Simulation summary

Formula  Symmetry  Case  Method  Remark  Highest optical phonon frequency at Γ [cm-1]
intermetallic NbZn₂In  P4/mmm, no. 123  -  PET-MAD-S 1.6 (machine-learned potential)  without LO-TO splitting  232
Ba2Mg3Sb2O2  I4/mmm  -  PET-OMat-S (machine-learned potential)  without LO-TO splitting  343
intermetallic FeCo₂Pt  P4/mmm, no. 123  -  MACE-MPA-0 (machine-learned potential)  without LO-TO splitting  201
Ge₇Si  P4̄m2, no. 115  +2% uniaxial deformation along [100], cell otherwise fixed  Tersoff (force field)  without LO-TO splitting  423
C₂₃H₁₁F₅O₂S₂  P1̄, no. 2  under an applied pressure of 0.5 GPa  HSE06+D3(BJ)  doubtful: the cell isn't fully relaxed; without LO-TO splitting  3296
antiperovskite Lu3AlC  Pm-3m  on the lattice of Lu3TlC  r²SCAN  without LO-TO splitting  398
lanthanum rhodium platinum silicide (La₂RhPt₃Si₄)  P4̄m2, no. 115  -  PET-OMAD-S (machine-learned potential)  without LO-TO splitting  339
Ba₂Na₄Sn₂SeS₅Te₂  Cm, no. 8  -  PET-OMat-S+D3(BJ) (machine-learned potential)  without LO-TO splitting  333
In₄Al₃PAs₆  R3m, no. 160  -  SevenNet-0 (machine-learned potential)  without LO-TO splitting  324
CsZn4Bi2As  P4/mmm  -  PET-OMat-S (machine-learned potential)  without LO-TO splitting  166
Be₂Zn₃SSe₄  I4̄m2, no. 119  -  optPBE-vdW  without LO-TO splitting  525
TaNbAs2  Imm2  -2.4% biaxial strain in the (001) plane  PET-OMat-S (machine-learned potential)  without LO-TO splitting  285